First-principles data

| formula | system | functional | remark | nuclear quadrupole interaction constant C_Q(¹¹⁵In) [MHz] | quadrupolar asymmetry |
|---|---|---|---|---|---|
| amorphous InGaZnO4 | In atom (neighbours O at 2.01, 2.10 and 2.15 Å; H at 1.78 Å; nearest metal Ga at 3.17 Å; 1.78 Å from the defect) at an O vacancy holding two H (charge 0; as two H on metals; the missing O was bonded to 3 In and 1 Zn; nearest metals In at 2.1 Å, In at 2.3 Å, Zn at 2.3 Å, In at 2.4 Å and Zn at 2.9 Å) | r2SCAN | such values missed their lab check, which had only other elements; a learned potential made the glass; includes a lasting rearrangement of the glass | -316 | 0.47 |